{"compound": "reaction Mo(CH2CHCH2)Cp(CO)2* → Mo(CH2CHCH2)Cp(CO)* + CO* on Mo(111)", "method": "optB88-vdW//rev-vdW-DF2", "remark": "the same calculation in rev-vdW-DF2 missed its lab check", "intrinsic activation energy of the surface step, from the adsorbed reactant [eV]": 0.54, "TS energy vs. gas-phase reactant [eV]": -4.08}
{"compound": "first intermediate in the aqueous oxidation of the Ge-Si bond of GeH2(SiH3)-SiH3 (a cluster model of SiGe) by HO2⁻", "system": "4 further explicit waters, etchant at 1 mol/L, multistep oxidation; at this point: with the bond whole", "method": "B3LYP-D4/C-PCM", "germanium–silicon separation along the bond to the leaving group [Å]": 2.420}
{"compound": "the aqueous cleavage of the Ge-Ge bond of Ge(GeH3)(OH)2-GeH3 (a cluster model of germanium) by HF with HCl", "system": "3 further explicit waters, etchant at 1 mol/L, its parts already together, associative path", "method": "ωB97M-V/C-PCM//B3LYP-D4", "remark": "this method missed its lab check", "free energy of the pre-reaction complex with respect to the isolated reactants at 25 °C [kJ mol⁻¹]": 5.2}
{"compound": "reaction RuCp2* → Ru(cyclo[CCHCHCHCH])(Cp)* + H* on Al-terminated RuAl(100) precovered with 6.2 CH3 per nm²", "system": "1.61 nm² cell", "method": "rev-vdW-DF2", "length of the breaking C-H bond in the transition state [Å]": 1.52, "magnitude of the imaginary vibrational wavenumber at the saddle point, slab kept rigid [cm^-1]": 1438, "Bader charge on the adsorbate in the transition state (net) [e]": -0.53, "ZPE correction to Ea,fwd [eV]": -0.18}
{"compound": "MeOH adsorbed on bare monoclinic ZrO2(001)", "system": "coverage 0.93 per nm², intact", "method": "r2SCAN+rVV10", "remark": "the surface is metastable, as it has a lower form; at best metastable, as a reacted form is lower in r2SCAN+rVV10", "net charge of the adsorbed species by Bader partitioning [e]": 0.02, "shift in the local vacuum level above the surface upon adsorption [eV]": -0.69}
{"compound": "HfO2/SiO2 on s-Si0.75Ge0.25(001) (pseudomorphic to Si)", "system": "Si atom (bonded to 1 H at 1.46 Å and 3 O at 1.63 Å; bonded to the added H; 2.1 Å into the amorphous SiO2 from the Si0.75Ge0.25/SiO2 interface at the channel's lower face) at interstitial H (charge -1; 2.0 Å into the amorphous SiO2 from the Si0.75Ge0.25/SiO2 interface at the channel's lower face) in a stack", "method": "r2SCAN ΔSCF on HSE06 geometries", "remark": "atoms' shifts narrowly missed their lab check; one small model of the interface; the alloy is an ordered stand-in; atoms move off their sites; the frozen core made Si's shifts 12% too large in test molecules; includes this model's interface dipole", "Si 2p binding energy shift referenced to the average in the interior of defect-free Si0.75Ge0.25 [eV]": 3.20}
{"compound": "the aqueous cleavage of the Ge-Ge bond of GeH2(OH)-GeH3 (a cluster model of germanium) by HF2⁻ with NH4⁺", "system": "3 further explicit waters, etchant at 1 mol/L, its parts already together, direct path with no adduct", "method": "ωB97M-V/C-PCM//B3LYP-D4", "remark": "this method missed its lab check", "free energy of the pre-reaction complex with respect to the isolated reactants at 25 °C [kJ mol⁻¹]": 28.6, "ΔG(TS1) relative to reactants at infinite separation, Ge-F forms, Ge-Ge breaks, 2 H transfers, 25 °C [kJ mol⁻¹]": 134.4, "ΔG of the intermediate vs. separated reactants (bond broken, new group bound to the center, 25 °C) [kJ mol⁻¹]": 124.5, "relative Gibbs energy of TS2 (hydrogen transfer, 25 °C, separated reactants as zero) [kJ mol⁻¹]": 127.2, "ΔGPC relative to isolated reactants (T = 25 °C) [kJ mol⁻¹]": -5.7}
{"compound": "α-quartz SiO2", "space_group": "P3221", "system": "Mg on Si's site next to Mg on Si's site, in its lowest form at each charge", "method": "HSE", "remark": "the supercell may bias an open shell's anisotropy; depends on the cell's size; it may have changed its form; not checked against measurements", "ΔE_form (-2% biaxial strain, (001) plane, q = -1, EF at VBM) [meV]": 306}
{"compound": "InGaZnO4", "space_group": "P2/m, #10", "system": "pair made of tungsten substituting for indium and tin substituting for indium (W(In)–Sn(In)), with its cations ordered, on the In site with 6 O neighbours at a mean 2.19 Å and the In site with 6 O neighbours at a mean 2.19 Å, net spin 1 μB at charge +3 and 2 μB at charge +2, in a metastable form at charge +2", "method": "HSE", "remark": "the pair isn't bound at some charges; such values missed their lab check", "E_rel (q = +3, from the q = +2 geometry) [eV]": 1.03, "Huang–Rhys factor in charge state +3, starting from the geometry of charge state +2": 22, "effective vibrational quantum ħΩ at charge +3 along the generalized coordinate Q between charge states +3 and +2 [meV]": 42, "effective vibrational quantum ħΩ at charge +2 along the generalized coordinate Q between charge states +3 and +2 [meV]": 40, "photoluminescence linewidth at 0 K for recombination of a valence-band hole with the defect in charge state +2 [eV]": 0.51}
{"compound": "B-Ta2O5", "space_group": "C2/c", "system": "Pd on Ta's site", "method": "r²SCAN", "remark": "this charge state isn't settled", "minimum Pd–O interatomic distance in charge state +2 [Å]": 1.90, "off-centre displacement of the Pd atom at charge +2 [Å]": 0.19, "minimum Pd–O interatomic distance in charge state +1 [Å]": 1.91, "off-centre displacement of the Pd atom at charge +1 [Å]": 0.19, "minimum Pd–O interatomic distance in charge state 0 [Å]": 1.92, "off-centre displacement of the Pd atom at charge 0 [Å]": 0.18}
{"compound": "clean GaN(10-10)", "system": "reaction SiH2Cl2(g) → SiH2Cl* + Cl* (dissociative adsorption; SiH2Cl goes to the Ga atom and Cl to the N atom) at two top atoms that face each other across a trough (bare Ga and bare N), 1.32 nm² cell", "method": "r2SCAN+rVV10", "remark": "this method missed its lab check on barriers; a lower path may exist", "barrier height referenced to the adsorbed state [eV]": 2.76, "apparent activation energy (TS relative to the separated reactants) [eV]": 2.01, "reverse reaction barrier [eV]": 0.95, "energetic span δE, max(Ej − Ei) with state j after state i [eV]": 2.76}
{"compound": "Ru2Al3", "space_group": "I4/mmm, #139", "system": "interstitial carbon diffusion, at the highest saddle for diffusion in three dimensions, C next to 1 Ru and 3 Al", "method": "r²SCAN", "shortest carbon-ruthenium distance [Å]": 1.82, "shortest carbon-aluminum distance [Å]": 1.88, "C offset from the nearest ideal Ru position [Å]": 1.36, "carbon hopping distance [Å]": 1.54}
{"compound": "a-InGaZnO (In:Ga:Zn = 1:1:4)", "system": "O atom (bonded to 4 Zn at 1.94 to 1.99 Å), defect-free, quenched sample 6", "method": "LAK on r2SCAN geometries", "remark": "such values missed their lab check; a learned potential made the glass; the sign means little, as η is near 1", "¹⁷O quadrupolar coupling constant C_Q [MHz]": -1.95}
{"compound": "Mg at the Σ7 (321)[-111] symmetric tilt grain boundary in fcc Ir", "system": "one solute atom per 0.83 nm²", "method": "r²SCAN", "remark": "only its sign was checked against measurements", "solute-induced change in the work of separation per solute atom in the Rice-Wang model, lowest-energy site on either fracture surface (negative = embrittling) [eV]": -1.45, "W_sep(segregated) − W_sep(clean), solute at the lowest-energy site on either fracture surface [J m-2]": -0.28}
{"compound": "bare (-111)-oriented monoclinic HfO2 surface", "system": "ordered monolayer of the carboxylic acid C12H25NO2 (R-COOH → RCOO* + H*, R = 11-aminoundecyl, H* on a surface anion)", "method": "BEEF-vdW on rev-vdW-DF2 geometries", "remark": "not checked against measurements; a small difference, which magnifies errors", "energy change per molecule added on taking the packing density from 2.29 to 4.58 per nm² (negative if energy is released) [eV]": -1.8}
{"compound": "α-AlF3(11-20)", "system": "reaction Al* + 3 F* + 3 H(Me2amd)(g) → Al vacancy + Al(Me2amd)3(g) + 3 HF(g) (Me2amd = N,N'-dimethylacetamidinate) at a top Al atom (originally bonded to 5 F), 1.39 nm² cell", "method": "RPBE//r2SCAN+rVV10", "remark": "r2SCAN+rVV10 missed its lab check on which materials etch", "overall reaction energy per atom removed [eV]": 3.79}